According to r2SCAN, the (010) surface of Zn2Ge3O8 [#36] has a specific surface energy of 1.25 J/m2.
At the r2SCAN level, the (40-1) surface of AlTaO4 [#12] shows a specific surface energy of 0.97 J/m2.
At the r2SCAN level, the (110) surface of Li3BiZn2O6 [#12] shows a specific surface energy of 0.89 J/m2.
According to r2SCAN, the (001) surface of Ti8Al2Sn3N4 [Pm] has a specific surface energy of 0.69 J/m2.
At the r2SCAN level, the (10-11) surface of CaInN [#186] (remark: may be polar) shows a specific surface energy of 0.97 J/m2.
According to r2SCAN, the (11-20) surface of Ta8Os3Ir5Be3Al3Sn5 [#160] has a specific surface energy of 2.27 J/m2.
According to r²SCAN+rVV10, the (11-20) surface of KBa7Bi3Te3 [#146] has a specific surface energy of 0.62 J/m2.
According to r2SCAN, the (121) surface of LuRhO3 perovskite has a specific surface energy of 1.82 J/m2.
At the r²SCAN+rVV10 level, the (310) surface of PbSn3Te4 [#221] shows a specific surface energy of 0.37 J/m2.
According to r2SCAN, the (10-10) surface of Sr3SnO [#194] has a specific surface energy of 0.79 J/m2.
At the r2SCAN level, the (10-10) surface of TaNb3N4 [#174] shows a specific surface energy of 3.09 J/m2.
According to r²SCAN+rVV10, the (10-2) surface of (C3AsN3F8)3(C3AsN3IF7) [#1] has a specific surface energy of 0.11 J/m2.
At the r²SCAN+rVV10 level, the (110) surface of Li4Hg16Zn13Mn2Se32 [#35] shows a specific surface energy of 0.48 J/m2.
According to r²SCAN+U, the (210) surface of KMnO4 [#62] (ISPIN = 1) has a specific surface energy of 0.15 J/m2.
At the r2SCAN level, the (30-31) surface of IrB [P-6m2] shows a specific surface energy of 2.10 J/m2.
At the r2SCAN level, the (103) surface of Cd2GeS4 [#82] (remark: may be polar) shows a specific surface energy of 0.59 J/m2.